Task: estimate the DFT (r2SCAN) result for an In atom (neighbours O at 2.10, 2.16, 2.19 and 2.20 Å; H at 1.80 Å; nearest metal Zn at 3.10 Å; 1.8 Å from the defect) at an O vacancy with one H 3.7 Å away (charge +1; as H on metal; the missing O was bonded to 3 In and 2 Zn; the metals nearest to the vacant site are Zn at 2.2 Å, In at 2.2 Å, In at 2.3 Å, In at 2.5 Å and Zn at 2.5 Å) in amorphous mixed oxide of indium, gallium and zinc in the atomic proportions 2:1:3 (remark: such values missed their lab check, which had only other elements; a learned potential made the glass; the sign means little, as η is near 1).
Answer: C_Q (e²qQ/h) of ¹¹⁵In -227 MHz and EFG asymmetry parameter η 0.97

Task: estimate the r2SCAN with semicore states result for an In atom (bonded to 6 O at 2.10 to 2.44 Å) in amorphous In-Zn oxide (In:Zn = 5:1) (defect-free, quenched sample 7) (remark: such values missed their lab check, which had only other elements; a learned potential made the glass).
Answer: C_Q (e²qQ/h) of ¹¹⁵In -256 MHz

Task: estimate the DFT (r2SCAN) result for an In atom (bonded to 6 O; 3.81 Å from the defect) at an O vacancy (charge +2; the missing O was bonded to 4 In; nearest metals In at 2.2 Å, In at 2.4 Å, In at 2.5 Å, In at 2.5 Å and In at 3.0 Å) in amorphous mixed oxide of indium, gallium and zinc in the atomic proportions 3:2:1 (remark: such values missed their lab check, which had only other elements; a learned potential made the glass; the sign means little, as η is near 1).
Answer: C_Q (e²qQ/h) of ¹¹⁵In 128 MHz and EFG asymmetry parameter η 0.97

Task: estimate the LAK on r2SCAN geometries result for an In atom (with a share of the trapped electrons; neighbours O at 2.08, 2.09 and 2.10 Å; nearest metal Zn at 2.60 Å; 1.22 Å from the defect) at an O vacancy (charge 0; the missing O was bonded to 1 In and 2 Zn; nearest metals In at 1.2 Å, Zn at 1.8 Å, Zn at 1.8 Å, In at 3.4 Å and Zn at 3.5 Å) in a-InZnO (In:Zn = 1:1) (remark: such values missed their lab check, which had only other elements; a learned potential made the glass).
Answer: C_Q (e²qQ/h) of ¹¹⁵In 93 MHz and EFG asymmetry parameter η 0.66

Task: estimate the r2SCAN with semicore states result for an In atom (bonded to 5 O at 2.10 to 2.16 Å) in a-InZnO (In:Zn = 2:1) (defect-free, melt-quenched sample 7) (remark: such values missed their lab check, which had only other elements; a learned potential made the glass).
Answer: C_Q (e²qQ/h) of ¹¹⁵In -142 MHz

Task: estimate the HSE06 on r2SCAN geometries result for an In atom (bonded to 5 O; to 6 O without the defect; 2.17 Å from the defect) at an O vacancy (charge 0; the missing O was bonded to 4 In; nearest metals In at 1.8 Å, In at 2.1 Å, In at 2.2 Å, In at 2.8 Å and In at 3.5 Å) in amorphous mixed oxide of indium, gallium and zinc in the atomic proportions 4:1:1 (remark: such values missed their lab check, which had only other elements; a learned potential made the glass; includes a lasting rearrangement of the glass; the sign means little, as η is near 1).
Answer: C_Q (e²qQ/h) of ¹¹⁵In -153 MHz

Task: estimate the r2SCAN with semicore states result for an In atom (bonded to 5 O at 2.03 to 2.17 Å) in am-In2O3 (defect-free, melt-quenched sample 5) (remark: such values missed their lab check, which had only other elements; a learned potential made the glass).
Answer: C_Q (e²qQ/h) of ¹¹⁵In 175 MHz

Q: What does DFT (r2SCAN) give for an In atom (with a share of the trapped electrons; neighbours O at 2.10, 2.13, 2.17 and 2.24 Å; nearest metal In at 2.99 Å; 2.02 Å from the defect) at an O vacancy (charge 0; the missing O was bonded to 3 In; nearest metals In at 1.7 Å, In at 2.0 Å, In at 2.2 Å, In at 3.2 Å and In at 3.3 Å) in amorphous In-Ga oxide (In:Ga = 2:1) (remark: such values missed their lab check, which had only other elements; a learned potential made the glass; the sign means little, as η is near 1)?
A: The C_Q (e²qQ/h) of ¹¹⁵In is -113 MHz and the EFG asymmetry parameter η is 0.73.

Task: estimate the HSE06 on r2SCAN geometries result for an In atom (with a share of the trapped electrons; neighbours O at 2.15, 2.16, 2.17 and 2.39 Å; nearest metal In at 2.96 Å; 2.18 Å from the defect) at an O vacancy holding one H (charge -1; as H on metal; the missing O was bonded to 3 In; nearest metals In at 1.8 Å, In at 2.2 Å, In at 2.2 Å, In at 2.9 Å and In at 3.6 Å) in amorphous mixed oxide of indium, gallium and zinc in the atomic proportions 10:1:1 (remark: such values missed their lab check, which had only other elements; a learned potential made the glass; it may ionize in a larger cell; metals trap two of the electrons, and in HSE06 such forms are almost never as stable as charge +1; the sign means little, as η is near 1).
Answer: C_Q (e²qQ/h) of ¹¹⁵In -186 MHz and EFG asymmetry parameter η 0.87